compound  space group  theory  formation energy [eV/atom]
RbAl(NH2)4  P4/n, No. 85  r²SCAN+rVV10  -0.60